Computed values

the reaction Si2Cl6* → 2 SiCl3* on Si-terminated CoSi2(111) precovered with 0.7 iPr-dad per nm² (1.49 nm² cell, iPr-dad: 1,4-diisopropyl-1,4-diazabutadiene) was studied in harmonic transition-state theory on optB88-vdW//rev-vdW-DF2 (remark: the same calculation in rev-vdW-DF2 missed its lab check on clean surfaces' barriers; only an estimate, as no saddle converged; may be too fast, as any rise to the separated fragments isn't counted), where its lg(k_fwd/s⁻¹) at 200 °C equals -0.2, its lg(k_fwd/s⁻¹) at 300 °C equals 2.0, its lg(k_fwd/s⁻¹) at 400 °C equals 3.5 and its log10 of the reactive sticking probability at 300 °C, assuming no blocking by the layer equals -7.3.

the reaction CH3C(O)CHC(CH2)O* → CH3CCHC(CH2)O* + O* on Al-terminated Ni2Al3(10-11) was studied in rev-vdW-DF2, where its C–O distance in the transition state, breaking bond equals 2.08 Å, its TS imaginary mode frequency with a frozen slab (absolute value) equals 162 cm-1, its Bader charge on the adsorbate in the transition state (net) equals -3.37 e and its ZPE correction to Ea,fwd equals -0.05 eV.

Within DFT (r2SCAN), the recoil ejection of H from the surface of clean Si(100)-p(2×2) buckled-dimer surface after addition of 5.1 HCl per nm² (outward normal impulse on the hydrogen atom, bound to 1 surface silicon atom and recessed 0.81 Å from the highest atom, 1.18 nm² simulation cell at 0 K) (remark: this method missed its lab check on differences between elements' cohesive energies) is found to have a single-point removal energy of neutral H with no geometry optimization of 3.60 eV.

The 54 In atoms in amorphous indium gallium oxide with an atomic In:Ga ratio of 3:1 (undefected host, quenched structure no. 5) was studied in HSE06 on r2SCAN geometries (remark: such values missed their lab check, which had only other elements; a learned potential made the glass), where its average magnitude of the ¹¹⁵In quadrupole coupling constant C_Q over all In atoms equals 205 MHz, its mean indium-115 quadrupolar coupling magnitude C_Q for the 16 atoms with 5 oxygen nearest neighbours equals 225 MHz, its mean indium-115 quadrupolar coupling magnitude C_Q for the 34 atoms with 6 oxygen nearest neighbours equals 196 MHz and its mean indium-115 quadrupolar coupling magnitude C_Q for the 3 atoms with 7 oxygen nearest neighbours equals 155 MHz.

Zn at a Σ = 5 (001) twist boundary in fcc Ir (one solute per 0.74 nm² of boundary area) was studied in DFT (r2SCAN) (remark: not checked against measurements), where its free-surface segregation energy, ΔE_seg^FS, relative to substitutional solute in bulk Ir, for the lowest-energy site on either fracture surface (negative = segregation favored) equals -1.19 eV.

Within HISS + transition-state theory with r2SCAN prefactors, interstitial O in non-crystalline In-Ga oxide of metal ratio In:Ga = 2:1 (average over sites) (remark: a learned potential made the glass; not checked against measurements; it may sooner change its charge at some sites; a lower hop is often missed) is found to have a log10 of the lowest-barrier hop rate per second, charge -2, spare oxide ion moving on, at 100 °C of 0.4, a log10 of the lowest-barrier hop rate per second, charge -2, spare oxide ion moving on, at 250 °C of 4.1 and a log10 of the lowest-barrier hop rate per second, charge -2, spare oxide ion moving on, at 400 °C of 6.1.

Within HSE06 on r2SCAN geometries, As_Si at the Si core of the basal-plane 90° Shockley partial dislocation in SiC (P63mc) (4H polytype, Burgers vector 1/3⟨1-100⟩, line along ⟨11-20⟩, glide plane (0001), core structure: glide set, with the double-period reconstruction, one defect per 12.3 Å of line) (remark: the same calculation in r2SCAN missed its lab check in Si) is found to have a segregation energy to the dislocation with EF at VBM + 0.6 eV, sign chosen so that positive means attraction of 0.89 eV and a segregation energy to the dislocation with EF at VBM + 2.91 eV, sign chosen so that positive means attraction of 1.10 eV.

Within HSE06 + transition-state theory with a kT/h prefactor, the interface of SiO2 on Si0.5Ge0.5(001) (strained to match Si) with a nearby Si dangling bond whose three back bonds go to Ge, O and Si (0.7 Å into the Si0.5Ge0.5 from interface 2, total charge 0, reaction: Si-H + H′2 → Si-H′ + HH′) (remark: one path at one site in one model; the products have a lower arrangement; this method missed its lab check) is found to have a base-10 logarithm of the reverse rate constant (s⁻¹) including zero-point energy at 125 °C of -5.0 and a base-10 logarithm of the reverse rate constant (s⁻¹) including zero-point energy at 400 °C of 2.5.

Within HSE06 on r2SCAN geometries, an O atom (bonded to 2 Ga and 1 Zn; 3.26 Å from the defect) at an O vacancy holding two H (charge +2; as one H on metal and a hydroxyl; the missing O was bonded to 2 Ga and 1 Zn; nearest metals Ga at 1.8 Å, Zn at 2.2 Å, Ga at 2.9 Å, Zn at 3.1 Å and Ga at 3.2 Å) in amorphous gallium zinc oxide with an atomic Ga:Zn ratio of 1:1 (remark: such values missed their lab check; a learned potential made the glass) is found to have a ¹⁷O QCC (C_Q) of 5.11 MHz.

S on P's site next to a vacancy of Ga in zinc-blende GaP (F-43m) (in its lowest form at each charge) was studied in hybrid DFT (HSE06) (remark: not checked against measurements), where its change in charged-state formation energy at EF = VBM, q = -2, hydrostatic ΔV/V = -1.5% equals -104 meV, its change in charged-state formation energy at EF = VBM, q = -2, hydrostatic ΔV/V = +1.5% equals 84 meV, its change in defect formation energy at -2% biaxial strain in the (001) plane, most favorable orientation, charge state -2, Fermi level at the VBM equals -353 meV, its change in defect formation energy at +2% biaxial strain in the (001) plane, most favorable orientation, charge state -2, Fermi level at the VBM equals -178 meV, its ΔE_form (-1% strain, uniaxial stress ∥ [110], q = -2, EF at VBM, most stable orientation) equals -164 meV and its ΔE_form (+1% strain, uniaxial stress ∥ [110], q = -2, EF at VBM, most stable orientation) equals -42 meV.

Within r2SCAN molecular dynamics, a primary knock-on oxygen atom in ZnGaInO4 (layered Ga/Zn-ordered phase, b < a < c, coordinated to 1 Ga + 3 In, 182 atoms, T = 0 K, direction about 3° from [010] at 43° to the closest bond, passing 0.2 Å from the O atom 3.3 Å along the path) (remark: may be off, as a trajectory didn't conserve energy well) is found to have a maximum displacement of the primary knock-on atom after a recoil of 15.7 eV of 4.25 Å.

Vacancy-assisted Ir migration in NiSi (Pnma) (Ir on an Si site next to an Si vacancy, the lowest-energy complex having Ir shifted to Ni's site, axis order b < a < c) was studied in RPBE on r2SCAN geometries (remark: not checked against measurements; activation energies built on it missed their lab check), where its migration energy along [010] equals 1.48 eV, its upper-bound migration barrier for diffusion in the (100) plane equals 1.71 eV, its upper-bound activation energy for migration in three dimensions equals 1.97 eV and its maximum saddle-point energy of the dopant-moving jumps, with the lowest dopant–vacancy pair as zero equals 1.48 eV.

Within r2SCAN-D4/SMD//B3LYP-D4, the aqueous cleavage of the Ge-Ge bond of Ge(OH)2-Ge on an edge of a ten-atom cage cut from germanium and capped with H, as on a (100) face (a cluster model of germanium) by F⁻ (1 M etchant, 3 more waters treated explicitly, associative channel) (remark: this method missed its lab check) is found to have a G(reactant complex) − G(separated reactants) at 25 °C of 15.3 kJ/mol, a first transition-state free energy referenced to the reactants at infinite separation (germanium–fluorine bond formation, 25 °C) of 61.9 kJ/mol, a relative free energy ΔG of the adduct IM1 at 25 °C (separated reactants taken as zero) of 36.5 kJ/mol, a Gibbs free energy of TS2 (Ge–Ge bond cleavage) relative to the separated reactants at 25 °C of 91.7 kJ/mol, a Gibbs free energy of the second intermediate (bond cleaved, new group on the central atom) relative to the separated reactants at 25 °C of 83.1 kJ/mol and a TS3 free energy referenced to the free reactants (H transfer, 25 °C) of 99.2 kJ/mol.

Within optB88-vdW//rev-vdW-DF2, Al(CH3)2Cl* → Al(CH3)Cl* + CH3* on PF3-precovered (3.2 nm⁻²) Al/Ni-terminated NiAl(110) (slab cell with a surface area of 0.94 nm²) (remark: the same calculation in rev-vdW-DF2 missed its lab check on clean surfaces' barriers; it may split as it lands) is found to have an Ea from the adsorbed reactant of 0.42 eV.

One impact of a neutral 25 eV Kr atom on monoclinic HfO2(-111) after fluorination to a coverage of 18.3 F/nm² (incidence normal to the surface, impact site 0.1 Å from the uppermost Hf atom, passing 0.54 Å from F sitting 1.8 Å above the top and 0.10 Å from Hf sitting at the top, target at 0 K) was studied in r2SCAN molecular dynamics (remark: one trajectory, not a mean), where its Kr projectile depth at deepest penetration (from the topmost host atom, positive downward) equals -1.64 Å, its minimum projectile–F separation during the impact equals 1.79 Å, its minimum projectile–Hf separation during the impact equals 2.08 Å, its minimum projectile–O separation during the impact equals 2.35 Å, its maximum recoil energy Er,max of O slab atoms equals 0.64 eV and its maximum recoil energy Er,max of Hf slab atoms equals 4.26 eV.

Within r2SCAN+rVV10, the band of the rock of CH3 bonded to C (mixed with the twist of CH2 bonded to C and Zn; the highest in wavenumber of 4 such; one mode per cell) at the reacting site after the step ZnEt2 → ZnEt* + Et* on pristine Ru(0001) (1.0 nm² per periodic cell) (remark: such values missed their lab check in r2SCAN+rVV10; the product may have lower forms) is found to have a wave number (harmonic) of 1238 cm-1 and a ν̃_harm with H replaced by ²H of 972 cm-1.